Crystal	Space group	Functional	Result
ordered IrIn0.5Ga0.5	P4/mmm	r2SCAN	interband ε2 (3 eV) 11; interband ε2 (5 eV) 7.8
RhCu5Au6	Immm	r2SCAN	interband ε2 (0.5 eV) 83; interband ε2 (0.75 eV) 38; interband ε2 (1 eV) 36; interband ε2 (1.25 eV) 34; interband ε2 (1.5 eV) 23; interband ε2 (2 eV) 15
Sc2RuIn	P4/mmm	r2SCAN	interband ε2 (0.5 eV) 22; interband ε2 (0.75 eV) 24; interband ε2 (1 eV) 20; interband ε2 (1.25 eV) 21; interband ε2 (1.5 eV) 24; interband ε2 (2 eV) 21
SrLaPd2P2	P63/mmc	r2SCAN	interband ε2 (3 eV) 7.2; interband ε2 (5 eV) 7.0
La6Pt5	C2/m	r2SCAN	interband ε2 (3 eV) 6.6; interband ε2 (5 eV) 5.8
Mg2RuSi	P63/mmc	r2SCAN	interband ε2 (0.5 eV) 15; interband ε2 (0.75 eV) 8.2; interband ε2 (1 eV) 10; interband ε2 (1.25 eV) 16; interband ε2 (1.5 eV) 14; interband ε2 (2 eV) 11
YPdZn	Pnma	r2SCAN	interband ε2 (3 eV) 8.8; interband ε2 (5 eV) 5.5
SrYPd10	Pmmm	r2SCAN	interband ε2 (0.5 eV) 52; interband ε2 (0.75 eV) 39; interband ε2 (1 eV) 43; interband ε2 (1.25 eV) 39; interband ε2 (1.5 eV) 26; interband ε2 (2 eV) 19
CaLaPtGa	Amm2	r2SCAN	interband ε2 (0.5 eV) 64; interband ε2 (0.75 eV) 42; interband ε2 (1 eV) 51; interband ε2 (1.25 eV) 28; interband ε2 (1.5 eV) 19; interband ε2 (2 eV) 11
Pd5TlSb	P4/mmm	r2SCAN	interband ε2 (3 eV) 9.5; interband ε2 (5 eV) 5.1
Tc2N	P63/mmc	r2SCAN	interband ε2 (3 eV) 33; interband ε2 (5 eV) 20
Ni2RhTe4	P-1	r2SCAN	interband ε2 (3 eV) 11; interband ε2 (5 eV) 6.7
Y3Mg3AgGa2	P-62m	r2SCAN	interband ε2 (0.5 eV) 55; interband ε2 (0.75 eV) 38; interband ε2 (1 eV) 26; interband ε2 (1.25 eV) 27; interband ε2 (1.5 eV) 27; interband ε2 (2 eV) 22
NiPtS4	C2/m	r2SCAN+rVV10	interband ε2 (3 eV) 14; interband ε2 (5 eV) 5.2
YAuSi	Immm	r2SCAN	interband ε2 (3 eV) 9.7; interband ε2 (5 eV) 9.3
CaPd6Sn	P-6m2	r2SCAN	interband ε2 (0.5 eV) 95; interband ε2 (0.75 eV) 53; interband ε2 (1 eV) 36; interband ε2 (1.25 eV) 32; interband ε2 (1.5 eV) 29; interband ε2 (2 eV) 17